Simulation summary

With LDA, we obtain for Ca-Ta co-doped wurtzite GaN with 4.17% Ca and 2.08% Ta on the cation sites (σ = 0, Ga₄₅Ca₂TaN₄₈ SQS (one configuration), homogeneous P reversal, wurtzite → h-BN-like → inverted wurtzite) (remark: not checked against measurements) a switching barrier of 416.8 meV per formula unit, an energy of the reversed state relative to the start, with the dopants left in place of 0.9 meV per formula unit and a spontaneous polarization (half the charge switched along c) of 133.3 μC/cm².

Calculations on polar orthorhombic (Pca21) HfO₂ with Al on 3.12% of the cation sites and F on 1.56% of the anion sites (zero external stress, single Hf₃₁AlO₆₃F SQS cell, concerted ferroelectric switching via tetragonal geometry) with r2SCAN+rVV10 (remark: not checked against measurements; the tetragonal structure is distorted) yield a switching barrier of 75.6 meV per formula unit, an energy of the reversed state relative to the start, with the dopants left in place of 9.2 meV per formula unit and a spontaneous polarization (half the charge switched along c) of 50.7 μC/cm².

With HSE06 on r2SCAN+rVV10 geometries, we obtain for polar orthorhombic (Pca21) ZrO₂ with Nb on 3.12% of the cation sites and N on 1.56% of the anion sites (σ = 0, one Zr₃₁NbO₆₃N SQS supercell, coherent polarization reversal with polar/spacer layer exchange) (remark: not checked against measurements; the band's highest image may be no saddle; may be too low, as this method's own top may lie elsewhere; another path to the same state is lower) a switching barrier of 39.3 meV per formula unit.

With r²SCAN, we obtain for Fe-doped polar orthorhombic Hf₀.₅Zr₀.₅O₂ (Pca2₁) with Fe on 12.5% of cation sites and charge-compensating vacancies on 3.12% of O sites (cell relaxed to zero stress, single Hf₁₄Zr₁₄Fe₄O₆₂ SQS, all units switched together through Pbcm, oxygen penetrating the cation planes) (remark: not checked against measurements; includes an atom's hop to another site; an electronic state is unsure) a switching barrier of 140.2 meV per formula unit, an energy of the reversed state relative to the start, with the dopants left in place of 19.1 meV per formula unit and a spontaneous polarization (half the charge switched along c) of 73.9 μC/cm².

With GGA-PBEsol, we obtain for Be-Si co-doped wurtzite AlN with 12.5% Be and 12.5% Si on the cation sites (σ = 0, Al₃₆Be₆Si₆N₄₈ SQS (one configuration), lowest path found for P reversal of 48 f.u., no constraint on the path) (remark: not checked against measurements) a switching barrier of 76.0 meV per formula unit.

Calculations on Sm-doped polar orthorhombic HfO₂ (Pca2₁) with Sm on 6.25% of cation sites and charge-compensating vacancies on 1.56% of O sites (σ = 0, one Hf₃₀Sm₂O₆₃ SQS supercell, coherent polarization reversal with polar/spacer layer exchange) with GGA-PBEsol (remark: not checked against measurements; another path to the same state is lower) yield a switching barrier of 87.5 meV per formula unit.

With RPA@r2SCAN on r2SCAN+rVV10 geometries, we obtain for wurtzite GaN (stress-free, uniform polarization reversal through the layered hexagonal structure) (remark: not checked against measurements) a switching barrier of 488.3 meV per formula unit.

With HSE06 on r2SCAN+rVV10 geometries, we obtain for polar orthorhombic (Pca21) Hf0.5Zr0.5O2 with Y on 6.25% of the cation sites and compensating vacancies on 1.56% of the O sites (stress-free, one quasi-random Hf15Zr15Y2O63 cell, uniform polarization reversal with oxygen crossing the cation planes, through Pbcm) (remark: not checked against measurements) a switching barrier of 176.8 meV per formula unit.

Calculations on HfO₂ in the polar orthorhombic Pca2_1 phase ((001) film, biaxial strain ε = +2%, uniform switching, spacer layer becoming polar and polar layer becoming spacer) with LDA (remark: not checked against measurements) yield a switching barrier of 44.0 meV per formula unit and a spontaneous polarization (half the charge switched along c) of 50.6 μC/cm².

With LDA, we obtain for wurtzite Al₀.₆₇Sc₀.₃₃N carrying Ca on the cation sublattice at 4.17% site occupancy and O on the anion sublattice at 4.17% site occupancy (σ = 0, Al₃₀Sc₁₆Ca₂N₄₆O₂ SQS (one configuration), homogeneous P reversal, wurtzite → h-BN-like → inverted wurtzite) (remark: not checked against measurements) a switching barrier of 54.7 meV per formula unit, an energy of the reversed state relative to the start, with the dopants left in place of 6.2 meV per formula unit and a spontaneous polarization (half the charge switched along c) of 97.9 μC/cm².

Calculations on Al-doped polar orthorhombic Hf₀.₅Zr₀.₅O₂ (Pca2₁) with Al on 6.25% of cation sites and charge-compensating vacancies on 1.56% of O sites (biaxially strained (-1%) (111) film, single Hf₁₅Zr₁₅Al₂O₆₃ SQS, coherent polarization reversal by exchange of the polar and nonpolar spacer layers) with r2SCAN+rVV10 (remark: not checked against measurements) yield a switching barrier of 33.0 meV per formula unit, an energy of the reversed state relative to the start, with the dopants left in place of 18.0 meV per formula unit, a spontaneous polarization (half the charge switched along c) of 42.0 μC/cm² and a spontaneous polarization (normal to the film) of 24.8 μC/cm².

With LDA, we obtain for Ga₀.₇₅Sc₀.₂₅N in the wurtzite structure with 4.17% of its cations and 4.17% of its nitrogen atoms removed to form compensating vacancies (σ = 0, Ga₃₄Sc₁₂N₄₆ SQS (one configuration), lowest path found for P reversal of 48 f.u., no constraint on the path) (remark: not checked against measurements) a switching barrier of 95.1 meV per formula unit.

Calculations on In-doped wurtzite ZnO with In on 4.17% of cation sites and charge-compensating vacancies on 2.08% of cation sites (σ = 0, Zn₄₅In₂O₄₈ SQS (one configuration), lowest path found for P reversal of 48 f.u., no constraint on the path) with GGA-PBEsol (remark: not checked against measurements) yield a switching barrier of 46.5 meV per formula unit.

With HSE06 on r2SCAN+rVV10 geometries, we obtain for wz-AlN with a cation-site In concentration of 8.33% ((0001) film under +2% biaxial strain, one quasirandom Al₄₄In₄N₄₈ supercell, lowest of the unconstrained polarization-reversal paths found, 48 f.u. reversed) (remark: not checked against measurements) a switching barrier of 82.9 meV per formula unit.

With HSE06 on r2SCAN+rVV10 geometries, we obtain for Ca-doped polar orthorhombic ZrO₂ (Pca2₁) with Ca on 3.12% of cation sites and charge-compensating vacancies on 1.56% of O sites (biaxially strained (-1%) (111) film, single Zr₃₁CaO₆₃ SQS, coherent polarization reversal by exchange of the polar and nonpolar spacer layers) (remark: not checked against measurements) a switching barrier of 39.1 meV per formula unit.

With GGA-PBEsol, we obtain for Sr-doped polar orthorhombic ZrO₂ (Pca2₁) with Sr on 3.12% of cation sites and charge-compensating vacancies on 1.56% of O sites (ε = +1% (biaxial), (111) film, Zr₃₁SrO₆₃ SQS supercell, uniform P reversal along the tetragonal-mediated path) (remark: not checked against measurements) a switching barrier of 28.9 meV per formula unit, an energy of the reversed state relative to the start, with the dopants left in place of 18.2 meV per formula unit and a spontaneous polarization (half the charge switched along c) of 46.6 μC/cm².

With LDA, we obtain for Sr-doped polar orthorhombic HfO₂ (Pca2₁) with Sr on 3.12% of cation sites and charge-compensating vacancies on 1.56% of O sites ((111) film under 0% biaxial strain, one quasirandom Hf₃₁SrO₆₃ supercell, lowest of the unconstrained polarization-reversal paths found, 32 f.u. reversed) (remark: not checked against measurements) a switching barrier of 50.7 meV per formula unit.

Calculations on polar orthorhombic (Pca21) ZrO2 with Si on 3.12% of the cation sites (stress-free, one quasi-random Zr31SiO64 cell, lowest unconstrained path found for polarization reversal in 32 formula units) with LDA (remark: not checked against measurements; the path passes a structure below both polar states) yield a switching barrier of 6.5 meV per formula unit.

Calculations on polar orthorhombic (Pca21) ZrO2 with La on 6.25% of the cation sites and compensating vacancies on 1.56% of the O sites (stress-free, one quasi-random Zr30La2O63 cell, uniform polarization reversal with the polar and spacer layers swapping roles) with GGA-PBEsol (remark: not checked against measurements) yield a switching barrier of 34.1 meV per formula unit, an energy of the reversed state relative to the start, with the dopants left in place of 25.1 meV per formula unit and a spontaneous polarization (half the charge switched along c) of 45.7 μC/cm².

With LDA, we obtain for polar orthorhombic (Pca21) HfO2 with Zr on 75% of the cation sites, with the dopants filling adjacent cation planes in turn, normal to the polar phase's a axis (stress-free, Zr24Hf8O64 cell, uniform polarization reversal with oxygen crossing the cation planes, through Pbcm) (remark: not checked against measurements) a switching barrier of 139.4 meV per formula unit, an energy of the reversed state relative to the start, with the dopants left in place of 0.0 meV per formula unit and a spontaneous polarization (half the charge switched along c) of 66.3 μC/cm².

Calculations on ZrO₂ in the polar orthorhombic Pca2_1 phase ((001) film, ε_biax = -2%, homogeneous ferroelectric switching with a tetragonal intermediate structure) with LDA (remark: not checked against measurements) yield a switching barrier of 38.8 meV per formula unit and a spontaneous polarization (half the charge switched along c) of 62.0 μC/cm².

Calculations on wz-GaN with a cation-site Lu concentration of 4.17% (σ = 0, Ga₄₆Lu₂N₄₈ SQS (one configuration), lowest path found for P reversal of 48 f.u., no constraint on the path) with LDA (remark: not checked against measurements) yield a switching barrier of 115.2 meV per formula unit.

With GGA-PBEsol, we obtain for Ca-Hf co-doped wurtzite GaN with 16.7% Ca and 16.7% Hf on the cation sites (σ = 0, Ga₃₂Ca₈Hf₈N₄₈ SQS (one configuration), lowest path found for P reversal of 48 f.u., no constraint on the path) (remark: not checked against measurements) a switching barrier of 69.5 meV per formula unit.

Calculations on Er-doped polar orthorhombic Hf₀.₅Zr₀.₅O₂ (Pca2₁) with Er on 6.25% of cation sites and charge-compensating vacancies on 1.56% of O sites (zero external stress, single Hf₁₅Zr₁₅Er₂O₆₃ SQS cell, concerted ferroelectric switching via tetragonal geometry) with r²SCAN (remark: not checked against measurements) yield a switching barrier of 47.1 meV per formula unit, an energy of the reversed state relative to the start, with the dopants left in place of 14.5 meV per formula unit and a spontaneous polarization (half the charge switched along c) of 47.4 μC/cm².